Simulation summary

Cd6Se4TeS [Cm] / DFT-HSE06 (remark: doubtful: it includes the strain energy of another functional's geometry) / enthalpy of formation: -0.73 eV atom⁻¹
ScInCl₄Br₂ [C2, No. 5] / r2SCAN+D3(BJ) / ω_max(Γ) of the simulation cell: 313.4 cm⁻¹ / formation energy referenced to the C2/m phases of ScCl₂Br and InCl₂Br: 10.45 meV/atom
copper(III) fluoride (CuF₃) [P6₃22, No. 182] / BLYP+D3(BJ) / frequency of the lowest Γ-point optical mode (negative values denote imaginary frequencies): 145.7 cm⁻¹
Cu₉Sn₂Rh [Immm, No. 71] / r2SCAN+rVV10 / near-Fermi-level density of states (DOS, window half-width ≈ 0.4 eV): 0.408 states/eV per atom / formation energy referenced to the I4/mmm phases of Cu₃Sn and Cu₃Rh: -11.48 meV/atom